Simulation summary

GaBNP in P3m1, (0001) biaxial strain, ε∥ = +3.6%, ε⊥ = 0 by TPSS (remark: doubtful: the gap is so narrow that the bands may be inverted) → hole conductivity effective mass (directional harmonic mean) 0.353 m_e
antifluorite Li₂Te in Fm3̄m, -1.2% uniaxial deformation along [111] by PBEsol → hole conductivity effective mass (directional harmonic mean) 0.447 m_e, shear modulus (VRH average) 18.97 GPa, Hill-averaged Young's modulus 46.43 GPa, strain energy per atom 0.506 meV per atom, σ_uniaxial (tensile > 0) -0.603 GPa
rubidium potassium chloride (RbKCl₂) in P4/mmm by MS2 → average volume per atom 34.0 Å³/atom
Al₃GaP₂As₂ in P4̄m2 by LDA → computed Eg 1.45 eV
BiAgCs₂Br₆ double perovskite, external pressure of 6 GPa by PET-OMAD-S (machine-learned potential) → average volume per atom 30.1 Å³/atom
hafnium niobium boride (HfNbB₂) in R3̄m by r2SCAN → compression modulus 206 GPa
Zr₂CB in P3̄m1, with the lattice vectors of Zr₂CN by PBEsol+SOC → near-Fermi-level density of states (DOS, window half-width ≈ 0.2 eV) 0.465 states/eV per atom, Fermi velocity averaged over the Fermi surface 4.455 10⁵ m/s
barium calcium antimonide (BaCa₂Sb₂) in P3̄m1 by PET-MAD-S 1.6 (machine-learned potential) → compression modulus 31 GPa